First-principles data

DFT-LDA gives CdCl<sub>2</sub> (cadmium chloride) (Ibam) an electron effective mass of 0.48 electron masses.